Calculated properties

According to ωB97M-V/SMD//B3LYP-D4, the second intermediate in the aqueous cleavage of the Si-H bond of Si(SiH3)F2-H (a cluster model of silicon) by HF2⁻ with NH4⁺ (3 further explicit waters, etchant at 1 mol/L, its parts already together, associative path; at this point: adduct) has a WBI of the Si–H bond to the leaving group of 0.78, an IAO atomic charge at the Si centre of 1.39 e and a leaving H atom charge (IAO) of -0.29 e.
At the binary-encounter-Bethe (BEB) theory on G0W0 levels//ωB97X-D3(BJ) level, gaseous MoO2Cl(NEtMe) (name: chloro(ethylmethylamido)dioxomolybdenum) (remark: not checked against measurements) shows an electron-impact TICS at 70 eV of 21.3 Å², an electron-impact TICS at 100 eV of 21.2 Å², an electron-impact TICS at 200 eV of 17.2 Å², an electron-impact TICS at 500 eV of 10.3 Å² and an electron-impact TICS at 1000 eV of 6.31 Å².
At the r²SCAN on HSE06 geometries level, the S_O-C_O complex in monoclinic HfO2 [P21/c, No. 14] (charge -1, spin 1/2, on the O site with 4 Hf at a mean 2.20 Å and the O site with 3 Hf at a mean 2.08 Å, about C1 symmetry, nucleus: O with 3 Hf at 2.02 to 2.18 Å, 4.25 Å from the atom with the most spin) (remark: this charge is never the stable one; in a test radical the isotropic part was over 25% off the all-electron value) shows a ¹⁷O isotropic hyperfine coupling constant of -6.23 MHz and a uniaxial hyperfine constant b of the oxygen-17 nucleus (A∥ = a + 2b) of -2.14 MHz.
At the r2SCAN level, the O_N-Ca_Al complex in 2H-AlN (charge 0, atom: O with 3 Al at 1.86 to 1.88 Å and 1 Ca at 2.21 Å, part of the defect) shows a ground-state Bader charge of O of -1.69 e.
According to TASK on r²SCAN geometries, phosphorus-doped β-Ga2O3 (C2/m) at a doping level of 6.3×10²⁰ cm⁻³ (1.67% of the gallium sites) (periodic neutral impurity centers of C1h symmetry, 4 O in the first coordination shell, pristine r2SCAN lattice vectors, non-SOC calculation) (remark: not checked against measurements) has an εF − εc of 1.131 eV.
At the HSE06 level, Mg on Hf's site next to N on O's site in HfZrO4 [Pc] (polar orthorhombic phase, Hf and Zr in alternate (001) planes, charge +2, spin 1/2, on the O site with 2 Hf and 1 Zr at a mean 2.11 Å, about C1 symmetry, nucleus: O with 2 Hf at 2.12 to 2.21 Å and 2 Zr at 2.13 to 2.29 Å, 2.56 Å from the atom with the most spin) shows a principal component of A(¹⁷O) with the smallest absolute value of -2.81 MHz, a ¹⁷O HFC principal value Aii (second largest in magnitude) of -2.89 MHz, a ¹⁷O A-tensor eigenvalue of largest magnitude of -11.4 MHz and a core spin-polarisation contribution to A_iso(¹⁷O) of 1.96 MHz.
According to HSE06, the V_O-Zn_Al complex in alpha-Al2O3 (charge 0, spin 1/2, about C1 symmetry, nucleus: O with 4 Al at 1.87 to 1.98 Å, 3.9 Å from the atom with the most spin) has a principal component of A(¹⁷O) with the smallest absolute value of -18.5 MHz, a ¹⁷O HFC principal value Aii (second largest in magnitude) of -18.5 MHz, a ¹⁷O A-tensor eigenvalue of largest magnitude of -32.2 MHz and a core spin-polarisation contribution to A_iso(¹⁷O) of 3.20 MHz.
At the RPBE on r²SCAN+rVV10 geometries level, one Sn atom on free-standing monolayer 1T-PtSe2 with one Pt vacancy (remark: not checked against measurements; may not be converged; the atom pulls one of the sheet's from its place; a trap on the path costs more to leave; from below, a trap on the path costs more to leave; assumes that the spin changes freely; leaving the opening costs more) shows an Eb(top→bottom) through the sheet, referenced to the landing site of 1.37 eV and an energy barrier for penetration through the sheet from below, measured from the landing site of 1.16 eV.
According to transition-state theory on HSE06-D3(BJ)//r²SCAN+rVV10 with a ωB97M-V cluster correction, the etch step (*CH2)SiF(CH3)2 + H2O(g) → *CH3 + SiF(CH3)2(OH)(g) (H2O breaking the last Si-C back bond) on SiO2(101) surface in the α-cristobalite phase with a silanol number of 4.9 OH/nm² (single silanols) (simulation cell of 1.63 nm²) (remark: r2SCAN+rVV10 missed its lab check on barriers) has a log10 of the reaction rate per free site in s⁻¹ from the gas phase at 1 Torr and 25 °C of -26.4, a log10 of the reaction rate per free site in s⁻¹ from the gas phase at 1 Torr and 250 °C of -14.1, a log10 of the reaction rate per free site in s⁻¹ from the gas phase at 1 Torr and 600 °C of -7.4, a log10 of the forward rate constant (s⁻¹) at 25 °C, starting from the adsorbed reactant of -25.0, a log10 of the forward rate constant (s⁻¹) at 250 °C, starting from the adsorbed reactant of -8.7 and a log10 of the forward rate constant (s⁻¹) at 600 °C, starting from the adsorbed reactant of -0.1.
At the DD-PBE0 on HSE06 geometries level, the V_La-Si_La complex in A-type La2O3 (charge -1, spin 1/2, about C1 symmetry, nucleus: La with 7 O at 2.35 to 2.67 Å, 2.49 Å from the atom with the most spin, mean of 2 alike) (remark: this charge is never the stable one; the isotropic part lacks core polarization) shows a ¹³⁹La Fermi contact hyperfine coupling of -29.3 MHz and an anisotropic ¹³⁹La hyperfine coupling constant b (A∥ = a + 2b) of 1.82 MHz.
According to transition-state theory on PBEsol, one Bi adatom at the A step of Rh(111), the step with a square microfacet (remark: the same calculation in r2SCAN+rVV10 missed its lab check on barriers) has an on-terrace surface-diffusion hopping rate per path at 25 °C of 1.4e+09 s⁻¹, an on-terrace surface-diffusion hopping rate per path at 100 °C of 5.6e+09 s⁻¹, an on-terrace surface-diffusion hopping rate per path at 250 °C of 2.7e+10 s⁻¹ and an on-terrace surface-diffusion hopping rate per path at 400 °C of 6.5e+10 s⁻¹.
At the LAK on r²SCAN geometries level, an O atom (bonded to 3 Ga at 1.86 to 2.13 Å) in am-Ga2O3 (defect-free, melt-quenched sample 7) (remark: such values missed their lab check; a learned potential made the glass) shows a NQCC C_Q for ¹⁷O of 4.70 MHz.